DFT results

* clean Si(100)-p(2×2) surface with asymmetric dimers, surface Si atom (bonded to 3 Si, and to Ti of the adsorbate; 0.1 Å below the adsorbate-free surface's top heavy atom; one of 2 alike) beside intact adsorbed Ti(NMe2)4, coverage 0.85 per nm²: r²SCAN+rVV10 (remark: partly dissociated, with a bond stretched by over 18%) shortest Si-Si bond distance 2.35 angstrom, longest Si-Si bond distance 2.38 angstrom, surface–adsorbate Si–Ti bond length 3.03 angstrom